DFT results

Compound & Symmetry & Case & Functional & Remark & Substitution energy [eV] \\
\hline
1T'-TaTe2 & C2/m & Hf substituting for Ta (site 1 of 2), 1 in 9 & r2SCAN & doubtful: it includes the strain energy of another functional's geometry & -1.1 \\
L12 NbRu₃ & Pm3̄m & point defect Lu_{Nb}, substitution level 1/8 & MS1 & doubtful: it includes the strain energy of another functional's geometry & 1.2 \\